First-principles data

We ran r2SCAN on Ag₆AlBi [Pmm2] (under uniaxial strain of +1.5% in the [010] direction, other dimensions fixed) and found that its density of states N(E) averaged over approximately E$_F$ ± 0.2 eV is 0.276 states/eV per atom. When Au$_3$Pb [Fm$\bar{3}$m] is calculated with TPSS, the density of states N(E) averaged over approximately E$_F$ ± 0.2 eV is 0.247 states/eV per atom and the mean Fermi speed is 10.50 10⁵ m/s. When rocksalt GeC [Fm$\bar{3}$m] is calculated with LDA, the density of states N(E) averaged over approximately E$_F$ ± 0.2 eV is 0.416 states/eV per atom, the mean Fermi speed is 6.923 10⁵ m/s, the Voigt–Reuss–Hill shear modulus is 123.5 GPa, the Hill-averaged Young's modulus is 307.4 GPa, the elastic constant C$_{11}$ is 331.6 GPa and the elastic constant C$_{12}$ is 134.7 GPa. When ZrCrN$_2$ [P4/mmm] (+0.75% biaxial strain in the (001) plane) is calculated with LDA, the density of states N(E) averaged over approximately E$_F$ ± 0.2 eV is 0.351 states/eV per atom, the mean Fermi speed is 5.827 10⁵ m/s, the spin polarization ratio near the Fermi energy is 21.49 %, the largest local magnetic moment (spin contribution) is 2.859 μ_B, the strain energy E$_s$ is 2.301 meV per atom and the mean in-plane normal stress in the tension-positive convention is 4.601 GPa. We ran TPSS on hcp Cu and found that its density of states N(E) averaged over approximately E$_F$ ± 0.2 eV is 0.329 states/eV per atom and its mean Fermi speed is 9.741 10⁵ m/s. When WMo$_3$ [P2/m] is calculated with PBEsol, the density of states N(E) averaged over approximately E$_F$ ± 0.2 eV is 0.568 states/eV per atom and the mean Fermi speed is 7.177 10⁵ m/s. We ran LDA on WMoN$_2$ [P3m1] and found that its density of states N(E) averaged over approximately E$_F$ ± 0.2 eV is 0.639 states/eV per atom. We ran LDA+SOC on WAu [Pm$\bar{3}$m] and found that its density of states N(E) averaged over approximately E$_F$ ± 0.2 eV is 1.245 states/eV per atom and its mean Fermi speed is 3.203 10⁵ m/s. When PbTaCSn [P3m1] is calculated with r2SCAN, the density of states N(E) averaged over approximately E$_F$ ± 0.2 eV is 0.593 states/eV per atom and the mean Fermi speed is 4.504 10⁵ m/s. We ran PBE on AgIn2 [R3m] and found that its density of states N(E) averaged over approximately E$_F$ ± 0.2 eV is 0.392 states/eV per atom and its mean Fermi speed is 9.616 10⁵ m/s. When Fe$_4$Co$_3$Ni [Cmmm] (-1.5% biaxial strain in the (001) plane) is calculated with r2SCAN, the density of states N(E) averaged over approximately E$_F$ ± 0.2 eV is 0.821 states/eV per atom, the spin polarization ratio near the Fermi energy is -70.14 % and the largest local magnetic moment (spin contribution) is 2.980 μ_B. We ran PBE on InSb [R$\bar{3}$m] (on the lattice of AlSb) and found that its density of states N(E) averaged over approximately E$_F$ ± 0.2 eV is 0.504 states/eV per atom and its mean Fermi speed is 13.72 10⁵ m/s. We ran PBEsol on SiC [P6$_3$/mmc] and found that its density of states N(E) averaged over approximately E$_F$ ± 0.2 eV is 0.123 states/eV per atom and its ΔE (vs. R3m phase) is 723.8 meV per atom. When Ag$_2$Cd [I4/mmm] (+1.5% biaxial strain in the (001) plane, other dimensions held) is calculated with WC, the density of states N(E) averaged over approximately E$_F$ ± 0.2 eV is 0.292 states/eV per atom. When TiSi [Cmmm] (at 5 GPa) is calculated with r2SCAN, the density of states N(E) averaged over approximately E$_F$ ± 0.2 eV is 0.490 states/eV per atom. We ran PW91 on Zr4WSi5 [R-3m] (remark: doubtful) and found that its density of states N(E) averaged over approximately E$_F$ ± 0.2 eV is 0.368 states/eV per atom. When NiAl [C2/m] (-2% biaxial strain in the (010) plane) is calculated with LDA (VWN), the density of states N(E) averaged over approximately E$_F$ ± 0.2 eV is 0.496 states/eV per atom. When TiCuAl$_4$ [Amm2] (+1% biaxial strain in the (001) plane) is calculated with PBE, the density of states N(E) averaged over approximately E$_F$ ± 0.2 eV is 0.333 states/eV per atom, the strain energy E$_s$ is 1.550 meV per atom and the mean in-plane normal stress in the tension-positive convention is 1.808 GPa. We ran rev-vdW-DF2 on WHfS$_2$Te$_2$ [P$\bar{6}$m2] (-3% biaxial strain in the (0001) plane) and found that its density of states N(E) averaged over approximately E$_F$ ± 0.2 eV is 0.535 states/eV per atom and its strain energy E$_s$ is 25.09 meV per atom. We ran PBEsol on HfTiGe$_2$ [Amm2] (+3% shear strain between [001] and [100]) and found that its density of states N(E) averaged over approximately E$_F$ ± 0.2 eV is 0.476 states/eV per atom, its mean Fermi speed is 3.848 10⁵ m/s, its strain energy E$_s$ is 0.633 meV per atom and its shearing stress (τ) is 0.312 GPa. When LiMg [R-3m] is calculated with PBE, the density of states N(E) averaged over approximately E$_F$ ± 0.2 eV is 0.409 states/eV per atom and the mean Fermi speed is 8.925 10⁵ m/s. We ran rev-vdW-DF2 on TiNbTe4 [P-6m2] (at 4 GPa) and found that its density of states N(E) averaged over approximately E$_F$ ± 0.2 eV is 0.823 states/eV per atom. When HfV2O6 [P-3m1] is calculated with optB86b-vdW, the density of states N(E) averaged over approximately E$_F$ ± 0.2 eV is 0.578 states/eV per atom, the spin polarization ratio near the Fermi energy is 100 % and the largest local magnetic moment (spin contribution) is 1.121 μ_B. We ran r2SCAN on VNbCN [P3m1] (+3% biaxial strain in the (0001) plane) and found that its density of states N(E) averaged over approximately E$_F$ ± 0.2 eV is 0.601 states/eV per atom, its mean Fermi speed is 3.408 10⁵ m/s, its strain energy E$_s$ is 35.66 meV per atom and its mean in-plane normal stress in the tension-positive convention is 18.27 GPa.